Computed values

Within Meep, on r²SCAN+rVV10, Ag2NbMo2Te6 (C2/m) (gap: HSE06, wavelength: 340, period: 92, width: 28, height: 140) is found to have a wire-grid extinction ratio at 340 nm of 41.1 dB and a wire-grid transmittance at 340 nm of 61 %.